Simulation summary

crystal  case  functional  remark  ΔE per surface charge pair added by H2O uptake, vs. the bare slab (negative if favorable) [eV]
substrate-free ZrO2 film with a thickness of 12 cation layers, cut parallel to the (101) plane of the polar Pca21 crystal  polar c axis, OH⁻ groups added to the positive face and H⁺ ions to the negative face, 1 of each per 37 Å² surface cell  r2SCAN on r2SCAN+rVV10 geometries  not checked against measurements; rough, as the bare film leaves this phase  -2.214